Calculated properties

According to SCAN+rVV10, trigonal Zn$_{2}$Sc$_{2}$S$_{2}$Se$_{3}$ [P-3m1] has a formation energy from the elements of -1.14 eV atom⁻¹.
According to HSE06, tetragonal CdHg$_{3}$Te$_{4}$ [I-42m] has a formation energy from the elements of -0.35 eV atom⁻¹.
At the r2SCAN level, orthorhombic Cs$_{3}$SbO$_{4}$ [Imm2] (remark: doubtful) shows a hole effective mass (harmonic mean over directions) of 4.232 m_0.
At the r2SCAN level, tetragonal GeSnSTe [P4/mmm] shows a formation energy from the elements of -0.04 eV atom⁻¹.
According to TASK, tetragonal InGa$_{2}$AlSb$_{4}$ [I-4] has a calculated bandgap of 1.18 eV.
According to HSE06+D3, C4Cl3CoO4Si [R3] (-0.75% uniaxial strain along [11-20]) has a volume of 20.0 Å³/atom.
According to MACE-MPA-0 (machine-learned potential), orthorhombic IrGa$_{2}$O$_{6}$ [Pnnm] (ε = +2% along [100], all other strain components zero) has an E(ε) − E(0) of 1.017 meV atom⁻¹ and an applied uniaxial stress (σ > 0 for tension) of 1.455 GPa.
At the AM05 level, B2 PdCu [Pm-3m] (remark: doubtful: the average over energy may be far from the value at the Fermi level itself, and can even change the other way) shows a D(E) averaged from about 0.2 eV below to about 0.2 eV above E$_{F}$ of 0.976 states/eV per atom.